[transition-state theory on r²SCAN+rVV10] single Bi atom adsorbed at an A-type, square-microfaceted step of Ag(111) (remark: this method missed its lab check on barriers): Γ_edge per path for hops along the step foot at 25 °C = 4.8e+06 s⁻¹, Γ_edge per path for hops along the step foot at 100 °C = 6.2e+07 s⁻¹, Γ_edge per path for hops along the step foot at 250 °C = 1.2e+09 s⁻¹, Γ_edge per path for hops along the step foot at 400 °C = 5.8e+09 s⁻¹
[transition-state theory on RPBE with PBEsol's prefactor] one Fe adatom at the triangular-microfaceted B step of the Rh(111) surface (remark: the same calculation in r2SCAN+rVV10 missed its lab check on barriers): Γ_edge per path for hops along the step foot at 25 °C = 310000 s⁻¹, Γ_edge per path for hops along the step foot at 100 °C = 7.5e+06 s⁻¹, Γ_edge per path for hops along the step foot at 250 °C = 2.8e+08 s⁻¹, Γ_edge per path for hops along the step foot at 400 °C = 2.1e+09 s⁻¹
[transition-state theory on RPBE with r²SCAN+rVV10's prefactor] lone aluminum adatom at an A step on Al(111) whose edge has copper in every second site (remark: the same calculation in r2SCAN+rVV10 missed its lab check on barriers; the added element's arrangement is assumed): Γ_edge per path for hops along the step foot at 25 °C = 310000 s⁻¹, Γ_edge per path for hops along the step foot at 100 °C = 9.5e+06 s⁻¹, Γ_edge per path for hops along the step foot at 250 °C = 4.6e+08 s⁻¹, Γ_edge per path for hops along the step foot at 400 °C = 4e+09 s⁻¹
[transition-state theory on PBEsol] a single Mg adatom at a B step (with a triangular microfacet) of Pd(111) (remark: the same calculation in r2SCAN+rVV10 missed its lab check on barriers; the program warned about an electronic state): Γ_edge per path for hops along the step foot at 25 °C = 1.7e+08 s⁻¹, Γ_edge per path for hops along the step foot at 100 °C = 1.2e+09 s⁻¹, Γ_edge per path for hops along the step foot at 250 °C = 1.1e+10 s⁻¹, Γ_edge per path for hops along the step foot at 400 °C = 3.8e+10 s⁻¹